Simulation summary

crystal  space group  expt.  method  heat of formation [eV/atom]
B1 CsBr  -  CsBr (Pm-3m): formation enthalpy = -405.8 kJ/mol (298 K)  r²SCAN  -2.02
Li2MgSn  Fm-3m  -  PBE  -0.34
trigonal Nb3SeCl7  P3m1  -  r2SCAN+rVV10  -1.62
orthorhombic TlF  Pbcm  formation enthalpy = -324.7 kJ/mol (298 K)  PBE0  -1.77
monoclinic CdV2O6  Pm  -  r2SCAN+rVV10  -2.27
K2NaFeF6  Fm-3m  -  r²SCAN  -2.96
BeGeF4  P21  -  r2SCAN+rVV10  -2.84
tetragonal Nb2OsB2  P4/mbm  -  r²SCAN  -0.66
zeta′-Au5Sn  -  formation enthalpy = -34.8 kJ/mol (ζ′, hcp)  r²SCAN  -0.01
monoclinic Na3Mn2Cl8  C2/c  -  HSE06  -1.61
rhombohedral NbMoC2  R-3m  -  r²SCAN  -0.24
Hf3Ir3Ge2  Cmcm  -  PBE  -0.72
monoclinic Ca2Cu2ZnGe3  P2_1/m  -  r²SCAN  -0.47
tetragonal CsCaBi  P4/nmm  -  r2SCAN+rVV10  -0.93
monoclinic Cs3SnF5  Cm  -  r²SCAN  -2.77
monoclinic SrBe(OH)4  Cc  -  r2SCAN+rVV10  -1.91